{"formula": "(010) monoclinic TiVO₄ surface", "sg": "Pc", "case": "9.1 Å thick layer", "xc": "r²SCAN", "ionization energy [eV]": 5.7}
{"formula": "KAlMo2O8", "sg": "P-3m1", "case": "(10-10) surface, 4.9 Å film", "xc": "GGA-PBEsol", "ionization energy [eV]": 6.3}
{"formula": "trigonal ordered GaSe₀.₅S₀.₅", "sg": "P-3m1", "case": "atomically thin sheet, 2 layers thick", "xc": "PBE+D3", "ionization energy [eV]": 5.6}
{"formula": "(010) m-ZrO₂ surface", "case": "7.8 Å thick layer", "xc": "GGA-PBE", "ionization energy [eV]": 3.6}